When the reaction As-Se + NH3 → As-NH2 + H-Se of one molecule with one As-Se bond in As₂Se₃ (amorphous) (before the reactant molecule is introduced, at a 2.42 Å bond chosen as representative, target As bound to 3 Se, leaving-group Se shared by 2 As with a bridging angle of 100°) is calculated with r2SCAN+rVV10 (remark: a learned potential made the glass), the Bader charge of the attacked As is 0.51 e and the Bader charge of the leaving Se is -0.33 e.